DFT results

crystal & symmetry & method & C44 [GPa] & polycrystalline Poisson's ratio ν (Hill average) & longitudinal sound speed in the polycrystalline material [km/s] & transverse sound velocity vt of the polycrystalline aggregate [km/s] & Debye temperature (elastic) [K] \\
\hline
Pd2Zr2Ca & I4/mmm & PET-OMAD-S (machine-learned potential) & 24.17 & 0.393 & 4.339 & 1.820 & 216.7 \\
Cu2AgAsSe4 & I-42m & PET-MAD-S 1.6 (machine-learned potential) & 22.82 & 0.366 & 3.846 & 1.767 & 209.1 \\
Pb2SnS2Se & P3m1 & PBEsol & 50.98 & 0.265 & 3.744 & 2.117 & 237.1 \\
Hf2BTe & R-3m & PET-OMat-S (machine-learned potential) & 87.69 & 0.227 & 4.590 & 2.727 & 337.4 \\